Calculated properties

Cu2HgRuSe4 (P21/c) / r2SCAN+rVV10 / density 7.83 g/cm³ / energy above competing phases 177 meV/atom / cohesive energy 3.46 eV/atom
Pt4Si (C2/m) / r2SCAN / formation energy -0.5 eV/atom
Y2CoSnO6 (R-3m) / r2SCAN+U+rVV10 / density 5.51 g/cm³ / energy above competing phases 272 meV/atom
Sc2WCoOs4B2 (P4/mmm) / r2SCAN / shear strain at the peak stress 9 % / ideal shear strength of the (001) planes along a 2.1 GPa
In2SiSe5 (Pc) / r2SCAN+rVV10 / density 4.87 g/cm³ / energy above competing phases 23 meV/atom / cohesive energy 3.54 eV/atom
NaAg2F6 (C2/c) / HSE06 / calculated least direct gap 2.07 eV / density 4.32 g/cm³ / energy above competing phases 61 meV/atom
Dy2Mn3Co7 (P-3m1), double counting: fixed, kelvin: 600 / r2SCAN+DMFT at 600 K with a fixed double counting (remark: 4f levels left out) / magnetic ions' share of the states at the poorer edge of the gap by DMFT, taken as 0 if there is no gap or a wide band sets it 0.00 %
wurtzite-derived Zn2PN3 / diffusion Monte Carlo on cohesion (with LDA's fixed nodes, against r2SCAN) / correction by diffusion Monte Carlo to the cohesive energy 0.01 eV per atom
Ni3Pd5Cu4 (P4/mmm) / r2SCAN / bulk modulus 182 GPa
CaIn2TiO6 (Pca21) / r2SCAN / density 5.64 g/cm³ / energy above competing phases 62 meV/atom / cohesive energy 5.45 eV/atom
TlTiTe2 (P-3m1) / r2SCAN (remark: the magnetic order is undecided) / net magnetic moment 0.2 μB/atom
NaMg5Ni2O8 (Immm), double counting: following, bands: r2scan, kelvin: 600 / r2SCAN+DMFT at 600 K, paramagnetic / paramagnet's largest lasting local moment along one axis by DMFT 1.89 μB / largest instantaneous local moment along one axis by DMFT 1.92 μB
La4B6O15 (I-43d) / HSE06 / net magnetic moment 0.0 μB/atom
orthorhombic beryllium silicon nitride / the RPA on the bulk modulus (on r2SCAN's orbitals) / bulk modulus by the RPA 237 GPa
Nd2Cu2O5 (Pbam) / r2SCAN+U (remark: 4f moments left out) / largest atomic moment 0.60 μB / magnetisation 0.00 T / lead of parallel spins over the best other order -131 meV per magnetic atom
lithium chromite (C2/c) / r2SCAN+U / lead of the best altermagnetic order over the best other -9.2 meV per magnetic atom